[DFT-r2SCAN] Rb2SiS3 (space group #12): bulk modulus K = 18 GPa
[DFT-r2SCAN] CsTl3Sn (space group #63): formation energy = -0.1 eV per atom
[DFT-PBEsol] BaSrZrNbO6 (space group #99): ρ_calc = 6.08 g/cc, formation energy with respect to competing phases = 40 meV per atom, density of states at the Fermi level = 0.20 per eV per atom
[DFT-r2SCAN] (113)-oriented Co3Ni8 surface (space group #12) (remark: on (113), next to Co and Ni): r2SCAN energy of H2S fragments coadsorbed on neighboring sites = -2.87 eV
[DFT-r2SCAN] (21-32)-oriented Zr5Sb3S surface (space group #193): workfunction = 3.7 eV
[RPBE] (114)-oriented Mn3Co4Ge surface (space group #139): ΔE_O (RPBE) = -0.859 eV
[the study of doping limits (r2SCAN, against HSE06's band edges)] AgZn2InTe4 (space group I-42m): n-type doping limit below the CBM = 0.39 eV, p-type Fermi-level pinning energy above the valence-band maximum = 0.21 eV
[the study of a defect (r2SCAN, against HSE06's band edges)] LiNbO3-type ZnSnO3 (space group R3c), interstitial Co: E_form (mid-gap Fermi level, growth conditions favoring the defect) = -0.92 eV, interstitial E_f at EF = Eg/2 (elemental chemical potential) = -0.92 eV
[DFT-r2SCAN] Fe2CoAl8 (space group #12): V/N = 14 Å^3/atom
[DFT-HSE06] corundum-type Ga2O3: calculated energy band gap = 4.5 eV; vs measured: band gap = 5.1 eV (α, corundum)
[DFT-r2SCAN] YTaB4 (space group #191): ρ_calc = 8.39 g/cc, formation energy with respect to competing phases = -51 meV per atom, atomisation energy per atom = 6.93 eV per atom, density of states at the Fermi level = 0.15 per eV per atom
[DFT-r2SCAN] Ca3Ir4Ge4 (space group #217): formation energy = -0.7 eV per atom